DFT results

zinc blende ZnSe, (1 1 0)-oriented surface, 8.0 Å film by PET-OMAD-S (machine-learned potential) → E_surf 0.39 J m-2 [lab value: surface energy = 0.6 J/m² ((110) face, fracture energy, fracture experiments)]
LuBi2O4Cl [P4/mmm], neutral Bi-on-Lu antisite, 32-atom cell by r²SCAN → computed largest energy gap near the Fermi level 1.689 eV, computed HOMO-LUMO gap 1.689 eV
TiSiC2 [P3m1, No. 156] by GGA-PBEsol → unit cell dimension a 3.241 Å, lattice parameter c 5.057 Å
In, (001)-cut slab, about 12 Å thick by GGA-PBEsol → computed band gap 0.00 eV
Cd5MgS2Se4 [P3m1, No. 156], substitutional Ga impurity at the Cd site (GaCd) (site 1 of 5), 20% Ga by GGA-PBEsol → unit cell dimension a 4.264 Å, lattice parameter c 20.13 Å, ⟨d⟩ from the doped site to its 4 NNs 2.531 Å, change in cell volume per atom -1.155 %
B2 NiAl, (1 1 0)-oriented surface, 8.2 Å film by EAM (force field) → E_surf 1.88 J m-2
TiNbSi2 [Immm, No. 71], (1 0 0)-oriented surface, 3.6 Å film by PW91 → WF 3.31 eV
alpha-Al, (0 0 1)-oriented surface, 10.1 Å film by r²SCAN → E_surf 1.11 J m-2 [lab value: Al (fcc, Fm-3m): mean surface energy = 1.1 J/m²]
W2Mo5 [C2/m, No. 12], (0 0 1)-oriented surface, 10.3 Å film by r²SCAN → WF 3.93 eV
CuBi2 [I4/mcm] by GGA-PBEsol → lowest optical-branch frequency at the BZ center (negative for an imaginary mode) 12.22 cm^-1
ScInGaAlN4 [P2/m, No. 10] by MACE-MPA-0 (machine-learned potential) → maximum zone-centre vibrational frequency of the computational cell 589.3 cm^-1, enthalpy of mixing ΔH_mix from the P2/m end members ScIn2AlN4 and ScGa2AlN4 -10.36 meV atom⁻¹
GeO2, (100)-cut slab, about 11 Å thick, with S for the outermost O by GGA-PBE (remark: doubtful) → WF 5.18 eV
BiSbBr6 [C2, No. 5], two-dimensional (2D) nanosheet, 1 layer by vdW-DF-cx → computed band gap 2.60 eV
moncheite (PtTe2), neutral Te-on-Pt antisite defect (TePt), 27-atom cell by GGA-PBE → average DOS within approximately ±0.4 eV of the Fermi level 0.425 states/eV per atom
Cd3Hg3SSe5 [P3m1, No. 156] by r²SCAN → computed HOMO-LUMO gap 0.072 eV
fcc Ni, substitutional Co dopant (CoNi), 1 in 27 by GGA-PBEsol → unit cell dimension a 3.463 Å, ⟨d⟩ from the doped site to its 12 NNs 2.440 Å, change in cell volume per atom 0.004 %
Mg4GeSiO8 [P3m1, No. 156] by PBE0@PBE → computed largest energy gap near the Fermi level 6.368 eV, computed HOMO-LUMO gap 6.368 eV
BiInSe2Te [R3m, No. 160] by PBE+D3(BJ) → mean atomic volume 28.4 Å³ per atom
Sn2Si2SSe7 [P1, No. 1] by PET-MAD-S 1.6 (machine-learned potential) → GH 13.12 GPa, Young's modulus (Voigt–Reuss–Hill average) 32.51 GPa, maximum zone-centre vibrational frequency of the computational cell 489.2 cm^-1, enthalpy of mixing ΔH_mix from the C2 end members Sn4SSe7 and Si4SSe7 -14.39 meV atom⁻¹, Voigt-Reuss-Hill Poisson ratio ν_VRH 0.238, polycrystalline longitudinal elastic wave velocity vl 2.996 km s⁻¹
cubic GaN by rev-vdW-DF2 → bulk elastic modulus 173 GPa [lab value: GaN (hexagonal, P63mc): bulk modulus = 188 GPa]
Hf3TiN2 [Amm2, No. 38] by GGA-PBEsol → unit cell dimension a 3.180 Å, lattice parameter b 7.514 Å, lattice parameter c 7.231 Å, crystallographic density Dx 11.75 g/cc, nearest-neighbor distance averaged over all atoms 2.152 Å, separation of the closest pair of atoms 2.094 Å
La3Pt3Bi4 [I-43d, No. 220], neutral La vacancy defect (VLa), 40-atom cell, from the pure elements by GGA-PBEsol → defect formation energy 4.57 eV
SnGeBi4Te8 [C2/m, No. 12], two-dimensional (2D) nanosheet, 2 layers by rev-vdW-DF2 → electron affinity χ 4.53 eV
CdHfO3 [R3c], (11-20) surface, 5.5 Å film by r²SCAN → E_surf 1.28 J m-2
MoPI [P63mc, No. 186], two-dimensional (2D) nanosheet, 3 layers by PBE+D3(BJ) → average DOS within approximately ±0.2 eV of the Fermi level 0.394 states/eV per atom
Ge3N4 [I-43d, No. 220], neutral N vacancy defect (VN), 28-atom cell, Ge-rich by revPBE (remark: doubtful: it includes the strain energy of another functional's geometry) → defect formation energy 2.38 eV
InGaSe2 [P-3m1, No. 164], substitutional Zn impurity at the Ga site (ZnGa), under -1.2% of biaxial strain in the (0001) plane, 1 in 8 by PBE+D3(BJ) (remark: doubtful: the moment doesn't fit the electron count, so bands are partly filled on this k-mesh) → computed largest energy gap near the Fermi level 0.478 eV, computed HOMO-LUMO gap 0.000 eV
TiTa2NbC4 [P2/m, No. 10] by rSCAN → average DOS within approximately ±0.4 eV of the Fermi level 0.294 states/eV per atom
ZrTi3Si8 [Amm2], neutral Si vacancy (next to 6 Si, 4 Ti and 2 Zr), 36-atom cell, from the pure elements by revPBE (remark: doubtful: it includes the strain energy of another functional's geometry) → defect formation energy 0.94 eV
WS2, As substituting for S in a sheet, 12.5% As by RPBE → WF 5.60 eV
Ge5Si [Imm2, No. 44], (0 1 0)-oriented surface, 12.1 Å film, hydrogen-capped by DFT-LDA → electron affinity χ 3.71 eV
Si5GeN8 [Pm, No. 6], neutral interstitial Ge (Ge_i), 28-atom cell, from the pure elements by GGA-PBE → defect formation energy 5.70 eV